DFT results

Q: What does DD-RSH-CAM give for the Ti interstitial in tetragonal InAlP₂ (#115)?
A: The nearest-neighbour Ti–P distance, charge state +3 is 2.41 Å, the nearest-neighbour Ti–P distance, charge state +2 is 2.43 Å and the nearest-neighbour Ti–Al distance, charge state +1 is 2.63 Å.

Task: estimate the DFT-HSE06 result for Ti replacing Al in cubic InAl₃P₄ (#215) (an ordered alloy).
Answer: nearest-neighbour Ti–P distance, charge state +1 2.39 Å, off-centre displacement of the Ti atom at charge +1 0.01 Å, nearest-neighbour Ti–P distance, charge state 0 2.45 Å, off-centre displacement of the Ti atom at charge 0 0.01 Å, nearest-neighbour Ti–P distance, charge state -1 2.49 Å and off-centre displacement of the Ti atom at charge -1 0.01 Å